First-principles data

Within PBEsol, a (10-10) slab of Fe-Mo compound Fe2Mo [P63/mmc] (t_film = 8.0 Å) is found to have a surface energy of 3.39 J/m2.
Within MS-B86bl, a (110) slab of barium strontium silicide BaSrSi [F-43m] (t_film = 13.6 Å) (remark: doubtful: it includes the strain energy of another functional's geometry) is found to have a surface energy of 0.48 J/m2.
A (010) slab of cesium magnesium indium arsenide CsMgInAs2 [C2/m] (t_film = 8.8 Å) was studied in AM05, where its surface energy equals 0.45 J/m2.
A (110) slab of Ti-Nb-Ru compound Ti3Nb2Ru5 [P4/mmm] (t_film = 4.3 Å) was studied in SOGGA (remark: doubtful: it includes the strain energy of another functional's geometry), where its surface energy equals 2.59 J/m2.
Within SG4, a (10-11) slab of calcium selenide Ca4Se3 [R-3m] (t_film = 10.6 Å) (remark: doubtful: it includes the strain energy of another functional's geometry) is found to have a surface energy of 0.91 J/m2.
Within PET-OMAD-S (machine-learned potential), the Zr4BTe4(010) surface [C2/m] (t_film = 7.5 Å) is found to have a surface energy of 1.20 J/m2.
Within r2SCAN+rVV10, a (001) slab of Co-Ni compound CoNi4 [I4/m] (t_film = 6.9 Å) is found to have a surface energy of 2.86 J/m2.
Within PBEsol, a (010) slab of hafnium nickel silicide HfNiSi3 [Cmmm] (t_film = 10.1 Å) is found to have a surface energy of 1.86 J/m2.
Within r2SCAN+SOC, a (001) slab of Hf-Nb-Sn compound HfNbSn [I4/mmm] (t_film = 15.2 Å) (remark: doubtful: it includes the strain energy of another functional's geometry) is found to have a surface energy of 1.20 J/m2.
the fluorite PaO2(111) surface (t_film = 12.5 Å) was studied in MS-PBEl (remark: doubtful: it includes the strain energy of another functional's geometry), where its surface energy equals 0.88 J/m2.
Within LDA, the Rb2H2Te(010) surface [C2/c] (t_film = 5.9 Å) (remark: doubtful: it includes the strain energy of another functional's geometry) is found to have a surface energy of 0.23 J/m2.
Within PET-OMAD-S (machine-learned potential), a (110) slab of scandium titanium nitride Sc4TiN5 [I4/mmm] (t_film = 4.4 Å) is found to have a surface energy of 1.32 J/m2.
Within HSE12+SOC, a (10-10) slab of lead selenide PbSe [P63/mmc] (t_film = 7.3 Å) (remark: doubtful: it includes the strain energy of another functional's geometry) is found to have a surface energy of 0.18 J/m2.
Within PBEsol, the Ni6SbTe2(100) surface [I4mm] (t_film = 3.8 Å) is found to have a surface energy of 1.26 J/m2.
A (001) slab of Rh-Pt-Al compound RhPt8Al2 [C2/m] (t_film = 5.9 Å) was studied in TM (remark: doubtful: it includes the strain energy of another functional's geometry), where its surface energy equals 2.24 J/m2.
Within r2SCAN+SOC, a (010) slab of W-Ga-Al compound W2Ga2Al7 [C2/m] (t_film = 12.2 Å) is found to have a surface energy of 1.41 J/m2.